First-principles data

Within transition-state theory on r2SCAN+rVV10, the reaction Hf(NMe2)4 → Hf(NMe2)3* + NMe2* (Hf(NMe2)4 = tetrakis(dimethylamido)hafnium) at a full inhibitor layer of butylphosphonic acid (bound by BuPO3H2 → PC4H10O3* + ½ H2; 5.4 per nm²) on bare Cu(111) (1.48 nm² cell, gas at 10 Pa) (remark: not checked against measurements; a surface atom is drawn up, over an unknown barrier; from a constrained structure, not a true saddle; its electronic state is in doubt; the final products' energy is unknown; with estimated vibrations) is found to have a base-10 logarithm of the per-site net rate in s⁻¹ at 150 °C, assuming no competing reactions of -50.2, a base-10 logarithm of the per-site net rate in s⁻¹ at 250 °C, assuming no competing reactions of -41.6 and a base-10 logarithm of the per-site net rate in s⁻¹ at 350 °C, assuming no competing reactions of -35.8.

A Zn atom (neighbours O at 1.94, 1.98 and 2.05 Å; nearest metal Ga at 2.55 Å; 1.72 Å from the defect) at an O vacancy (charge +1; the missing O was bonded to 1 Ga and 2 Zn; nearest metals Ga at 1.6 Å, Zn at 1.7 Å, Zn at 2.6 Å, Ga at 3.0 Å and Zn at 3.7 Å) in amorphous In-Ga-Zn oxide (In:Ga:Zn = 1:3:6) was studied in LAK on r2SCAN geometries (remark: a learned potential made the glass; this form is never the stable one in HSE06), where its site-projected s spin magnetisation (PAW sphere) equals 0.072 electrons, its p-electron spin moment of the atom within its PAW sphere equals 0.075 electrons and its d-orbital spin population in the atom's PAW sphere equals 0.006 electrons.

Within ωB97M-V//r2SCAN+rVV10, the reaction O-[C3H9Si]* + Hf(NMe2)4 → O-Hf(NMe2)3* + [C3H9Si]NMe2 (Hf(NMe2)4 = tetrakis(dimethylamido)hafnium) at a full inhibitor layer of (diethylamino)trimethylsilane (bound by SiMe3(NEt2) + H* → SiC3H9* + C4H11N; 2.5 per nm²) on amorphous HfO2 surface with an OH density of 6.7 nm⁻² (surface cell area 1.19 nm²) (remark: not checked against measurements; an unconfirmed saddle; one patch of a glass that a learned potential made; other bonds change too) is found to have an E_TS relative to the separated reactants of 0.65 eV and an E_TS − E_IS, with the adsorbed state as initial state (IS) of 1.66 eV.

Within HSE06 + Boltzmann transport with a constant mean free path, V2P (vanadium phosphide) (space group Pnma) (r²SCAN meta-GGA geometry, axes labelled c, a, b from longest to shortest) (remark: the same calculation in r2SCAN missed its lab check) is found to have an ordinary low-field Hall coefficient R_H for B ∥ a at 295 K (negative for electrons) of -1.29 ×10⁻¹⁰ m³/C, a weak-field ordinary Hall coefficient at 295 K with the magnetic field along the b axis of -1.49 ×10⁻¹⁰ m³/C, a low-field ordinary Hall coefficient R_H at 295 K for B ∥ c of -2.42 ×10⁻¹⁰ m³/C and an ordinary R_H at 295 K (low-field limit, directional average, negative if electron-like) of -1.73 ×10⁻¹⁰ m³/C.

Within transition-state theory on optB88-vdW//r2SCAN+rVV10, the reaction O-[C4H12NSi]* + AlMe3 → O-AlMe2* + [C4H12NSi]Me (AlMe3 = trimethylaluminium) at a full inhibitor layer of bis(dimethylamino)dimethylsilane (bound by SiMe2(NMe2)2 + H* → SiC4H12N* + C2H7N; 1.8 per nm²) on amorphous Al2O3 surface with an OH density of 7.2 nm⁻² (1.11 nm² periodic slab, gas held at 10 Pa) (remark: not checked against measurements; from a constrained structure, not a true saddle; one patch of a glass that a learned potential made; the slab has a lower form; with estimated vibrations) is found to have a base-10 logarithm of the per-site net rate in s⁻¹ at 150 °C, assuming no competing reactions of -10.6, a base-10 logarithm of the per-site net rate in s⁻¹ at 250 °C, assuming no competing reactions of -6.2 and a base-10 logarithm of the per-site net rate in s⁻¹ at 350 °C, assuming no competing reactions of -5.0.

A Ga atom (neighbours O at 1.89, 1.92, 1.98, 2.00 and 2.01 Å; nearest metal Ga at 2.93 Å; 3.21 Å from the defect) at interstitial H (charge +1; as a hydroxyl; nearest metals Ga at 2.4 Å, Ga at 2.5 Å, Ga at 2.6 Å, Ga at 2.7 Å and Ga at 3.2 Å) in amorphous Ga2O3 was studied in HSE06 on r2SCAN geometries (remark: such values missed their lab check; a learned potential made the glass; the sign means little, as η is near 1), where its C_Q (e²qQ/h) of ⁷¹Ga equals 10.1 MHz and its asymmetry parameter η of the electric field gradient tensor equals 0.92.

Within LAK on r2SCAN geometries, an O atom (bonded to 1 In and 2 Zn; to 1 In and 3 Zn without the defect; 1.70 Å from the defect) at an O vacancy holding two H (charge +2; as one H on metal and a hydroxyl; the missing O was bonded to 2 In and 2 Zn; nearest metals Zn at 1.9 Å, In at 2.0 Å, In at 2.3 Å, Zn at 3.0 Å and Zn at 3.5 Å) in amorphous In-Zn-O with In:Zn = 1:2 (remark: such values missed their lab check; a learned potential made the glass) is found to have a C_Q (e²qQ/h) of ¹⁷O of 4.29 MHz.

Within r2SCAN+rVV10, the reaction Ru(tmm)(CO)3 → Ru(tmm)(CO)2* + CO* (Ru(tmm)(CO)3 = tricarbonyl(trimethylenemethane)ruthenium) at a full inhibitor layer of pivalic acid (bound by tBuCOOH → C5H9O2* + ½ H2; 3.8 per nm²), less one molecule per cell, on bare Ru(0001) (1.57 nm² cell) (remark: the inhibitors move aside, over an unknown barrier) is found to have a shorter active Ru-C distance in the transition state of 2.29 Å, a max of the two reacting Ru-C distances at the TS of 3.56 Å and a d(Ru–Ru) of the reacting atoms at the TS of 2.95 Å.

the reaction CH2NH* → CH2N* + H* on Co(0001) was studied in harmonic transition-state theory on optB88-vdW//rev-vdW-DF2 (remark: the same calculation in rev-vdW-DF2 missed its lab check on barriers), where its 200 °C forward rate constant, log10(k/s⁻¹) equals 6.8, its 300 °C forward rate constant, log10(k/s⁻¹) equals 7.9, its 400 °C forward rate constant, log10(k/s⁻¹) equals 8.8, its log10 of the reverse rate constant in s⁻¹ at 300 °C, per site at unit coverages equals 2.8 and its log10 of the reactive sticking probability at 300 °C equals 0.0.

The Hf_Si–P_Si complex in β-Si3N4 (space group P63/m) (charge +1, C1 but nearly Cs symmetry, atom: the defect's P, with 4 N as neighbours) was studied in r²SCAN, where its on-site force constant along the stiffest axis (all other atoms fixed) equals 50.7 eV/Å², its on-site IFC (intermediate axis, other atoms fixed) equals 46.3 eV/Å² and its minimum principal value of the onsite force-constant tensor Φ_ii (all other atoms clamped) equals 45.0 eV/Å².

gaseous Sn(C5H10NS2)2(tBu)2 (C5H10NS2 has SMILES CC(C)N(C)C(=S)[S-]) (from the crystal with space group P2/c, 2 formula units per primitive cell) was studied in rev-vdW-DF2, where its molecular dipole moment equals 2.15 D, its average Sn–S bond length equals 2.606 Å and its average Sn–C bond length equals 2.295 Å.

The V_As–H_i complex in cubic GaAs (charge +1, spin 1/2, about Cs symmetry, nucleus: Ga with 1 H at 1.60 Å and 3 As at 2.45 to 2.46 Å, 3.94 Å from the atom with the most spin) was studied in HSE (remark: this charge is never the stable one), where its spin-up minus spin-down electron count in the atom's Voronoi cell equals 0.028 electrons, its l = 0 projected spin population in the atom's PAW sphere equals 0.025 electrons, its atomic p spin population ρ_p (PAW sphere) equals 0.028 electrons and its d-orbital spin population in the atom's PAW sphere equals 0.002 electrons.